formula & space group & system & functional & remark & result & experiment \\
\hline
KNbMoO6 & P4bm & (001) surface & r2SCAN+rVV10 & may be polar & surface energy 0.86 J/m^2 & - \\
MgTi$_3$O$_6$ & Ia$\bar{3}$ & element: Ti & PBEsol+U+V (U and V by linear response) & - & maximum local magnetic moment (PBEsol+U+V) 0.69 μB & - \\
Ag$_3$Ge$_5$P$_6$ & I$\bar{4}$3m & - & r²SCAN & - & E$_f$ -0.05 eV/atom & - \\
Mn$_3$RuGaSb$_5$ & P3m1 & - & r2SCAN+rVV10 & - & crystallographic density D$_x$ 7.14 g/cm³; energy above the convex hull of competing phases 125 meV atom⁻¹; cohesion energy 3.55 eV/atom; N(E$_F$) 0.38 per eV per atom & - \\
Na$_3$Mn$_2$P$_3$ & Cmcm & - & r²SCAN & - & calculated lowest direct bandgap 0.54 eV & - \\
Mn$_3$FeGe$_3$ & P2 & - & r²SCAN & - & crystallographic density D$_x$ 7.39 g/cm³; energy above the convex hull of competing phases 59 meV atom⁻¹; cohesion energy 3.81 eV/atom; N(E$_F$) 0.46 per eV per atom & - \\
(11$\bar{2}$)-oriented Cs$_4$InSn$_2$Bi surface & C2/c & - & r²SCAN & - & surface energy 0.16 J/m^2 & - \\
nickel titanium (TiNi) & Cc & - & r²SCAN & - & G-modulus 38.8 GPa; modulus of elasticity 107 GPa & TiNi (austenite, Pm-3m): Young's modulus 83 GPa; TiNi (phase not stated): shear modulus 27 GPa (parent (austenite) phase) \\